Simulation summary

compound & symmetry & measured & functional & remark & result \\
\hline
TiO(OH)2 & P2_1/c & - & HSE06 & - & theoretical smallest direct band-gap energy Eg,dir 5.08 eV \\
SrLaCdNbO6 & P2_1 & - & HSE06 & - & theoretical smallest direct band-gap energy Eg,dir 5.12 eV; ρ 6.32 g cm⁻³; energy relative to the most stable decomposition products -12 meV/atom \\
Mg4Sn2Te3I6 & P-3m1 & - & r2SCAN+rVV10 & - & theoretical smallest direct band-gap energy Eg,dir 1.13 eV \\
LaLu(BO3)2 & Pmc2_1 & - & HSE06 & - & theoretical smallest direct band-gap energy Eg,dir 6.21 eV \\
Ca2Ru2O7 & Fd-3m & - & r2SCAN & - & theoretical smallest direct band-gap energy Eg,dir 0.16 eV \\
La3FeO6 & Cmc2_1 & - & HSE06 & - & theoretical smallest direct band-gap energy Eg,dir 4.78 eV; ρ 5.98 g cm⁻³; energy relative to the most stable decomposition products -5 meV/atom \\
CoOsO4 & C2/m & - & HSE06 & - & theoretical smallest direct band-gap energy Eg,dir 1.03 eV; ρ 8.23 g cm⁻³; energy relative to the most stable decomposition products 81 meV/atom \\
Ba5Ru2O9I2 & P63/mmc & - & HSE06 & - & theoretical smallest direct band-gap energy Eg,dir 2.83 eV \\
Rb3YTeO6 & R-3c & - & HSE06 & - & theoretical smallest direct band-gap energy Eg,dir 4.10 eV \\
BeZnGe2As4 & I-4 & - & HSE06 & - & theoretical smallest direct band-gap energy Eg,dir 1.59 eV; theoretical Eg^SOC 1.18 eV \\
Co4B6O13 & I-43m & - & HSE06 & - & theoretical smallest direct band-gap energy Eg,dir 4.70 eV; ρ 4.05 g cm⁻³ \\
MoTeO6 & R-3 & - & HSE06 & - & theoretical smallest direct band-gap energy Eg,dir 3.39 eV; theoretical Eg^SOC 2.87 eV \\
GaCl2 & Pnna & - & HSE06 & - & theoretical smallest direct band-gap energy Eg,dir 4.55 eV; theoretical Eg^SOC 4.55 eV \\
Pr2Hf2O7 pyrochlore & - & - & HSE06 & 4f levels left out & theoretical smallest direct band-gap energy Eg,dir 5.66 eV \\
K3DySc2O6 & P63/mcm & - & HSE06 & 4f levels left out & theoretical smallest direct band-gap energy Eg,dir 5.63 eV; theoretical Eg^SOC 5.47 eV \\
ZnInGaSnAs2P2 & P-42_1m & - & r2SCAN+rVV10 & - & theoretical smallest direct band-gap energy Eg,dir 0.83 eV \\
Pb3Pt2Sn5O20 & Cmmm & - & HSEsol & - & theoretical smallest direct band-gap energy Eg,dir 1.78 eV; theoretical Eg^SOC 1.66 eV; ρ 8.89 g cm⁻³; energy relative to the most stable decomposition products 34 meV/atom \\
Cu3Cd2Zn2Al3Te8Se2 & C2 & - & r2SCAN & - & theoretical smallest direct band-gap energy Eg,dir 1.08 eV \\
MgTi3O6 & R3 & - & HSE06 & - & theoretical smallest direct band-gap energy Eg,dir 0.61 eV \\
Sr3(BO3)2 & R-3c & - & HSE06 & - & theoretical smallest direct band-gap energy Eg,dir 6.45 eV \\
CsKAgNbS4 & C2/c & - & HSE06 & - & theoretical smallest direct band-gap energy Eg,dir 3.21 eV \\
GdLu2H3O3 & I-4m2 & - & HSE06 & - & theoretical smallest direct band-gap energy Eg,dir 5.01 eV; theoretical Eg^SOC 4.68 eV \\
Bi2TeS2 & Pnma & - & HSE06 & - & theoretical smallest direct band-gap energy Eg,dir 1.59 eV \\
Cd2AlTaO6 & R-3 & - & HSE06 & - & theoretical smallest direct band-gap energy Eg,dir 3.96 eV \\
In32Sn7SeS32 & R3 & - & HSEsol & - & theoretical smallest direct band-gap energy Eg,dir 0.93 eV; ρ 4.93 g cm⁻³ \\
Y2HfO5 & C2/c & - & HSE06 & - & theoretical smallest direct band-gap energy Eg,dir 5.23 eV; theoretical Eg^SOC 5.23 eV \\
Ca2ErTaO6 & R3 & - & HSE06 & 4f levels left out & theoretical smallest direct band-gap energy Eg,dir 6.42 eV \\
Hg3W4S8 & R3m & - & HSE06 & - & theoretical smallest direct band-gap energy Eg,dir 2.33 eV; theoretical Eg^SOC 1.56 eV \\
BaO & F-43m & BaO (Fm-3m): band gap = 4.2 eV (single crystal); BaO (NaCl type, Fm-3m): smallest direct gap = 3.98 eV (single crystal, 2 K, direct gap at X point) & HSE06 & - & theoretical smallest direct band-gap energy Eg,dir 4.86 eV; theoretical Eg^SOC 3.51 eV \\
Sb2Se3 & P2_1/c & Sb2Se3 (Pnma): smallest direct gap = 1.22 eV; Sb2Se3 (orthorhombic, Pnma): density = 5.81 g/cm³; Sb2Se3 (phase not stated): band gap = 1.2 eV (direct, approximate) & HSE06+D3 & - & theoretical smallest direct band-gap energy Eg,dir 1.24 eV; theoretical Eg^SOC 1.06 eV; ρ 6.16 g cm⁻³; energy relative to the most stable decomposition products 31 meV/atom \\
WO3 & P21/c & WO3 (monoclinic, P21/c): band gap = 2.8 eV; WO3 (phase not stated): band gap = 2.8 eV (indirect, approximate) & HSE06 & - & theoretical smallest direct band-gap energy Eg,dir 3.11 eV; theoretical Eg^SOC 3.09 eV \\
Be13C5N2 & Amm2 & - & HSE06 & - & theoretical smallest direct band-gap energy Eg,dir 1.91 eV \\